Calculated properties

Compound & Space group & Theory & Nearest-neighbour bond length d(Np–O) [angstrom] & Nearest-neighbour bond length d(Cd–O) [angstrom] & Nearest-neighbour bond length d(Tl–O) [angstrom] \\
\hline
Tl$_{2}$CdNp$_{3}$O$_{12}$ & C2/m & r2SCAN+U & 1.87 & 2.24 & 2.87 \\